Simulation summary

formula	system	method	remark	XPS chemical shift ΔEb of the In 3d level relative to its mean in the defect-free film [eV]
a-InGaZnO4 (cooling rate 3 K/ps)	In atom (with a share of the trapped electrons; neighbours O at 2.19, 2.24, 2.29 and 2.33 Å; H at 1.96 Å; nearest metal In at 2.93 Å; 1.81 Å from the defect) at an O vacancy holding one H (charge -1; as H on metal; the missing O was bonded to 2 In and 1 Zn; nearest metals In at 1.8 Å, In at 1.8 Å, Zn at 2.0 Å, Ga at 3.0 Å and Ga at 3.4 Å)	r²SCAN ΔSCF	not checked against measurements; a learned potential made the glass; metals trap two of the electrons, and in HSE06 such forms are almost never as stable as charge +1; without the cell's charged background, about 0.2 eV higher per unit of positive charge	0.03
amorphous In-Zn-O with In:Zn = 1:3	In atom (with a share of the trapped electrons; neighbours O at 2.11, 2.18, 2.21 and 2.28 Å; nearest metal In at 3.02 Å; 1.96 Å from the defect) at an O vacancy (charge 0; the missing O was bonded to 3 In and 1 Zn; nearest metals In at 2.0 Å, In at 2.0 Å, In at 2.7 Å, Zn at 2.7 Å and Zn at 2.9 Å)	HSE06 ΔSCF on r²SCAN geometries	not checked against measurements; a learned potential made the glass; it may ionize in a larger cell	-0.44